Calculated properties

Na6Al2AsP3 (space group No. 8) | vdW-DF-C09 | energy of mixing from Na3AlAs2 and Na3AlP2 in the Ibam structure: 0.769 meV/atom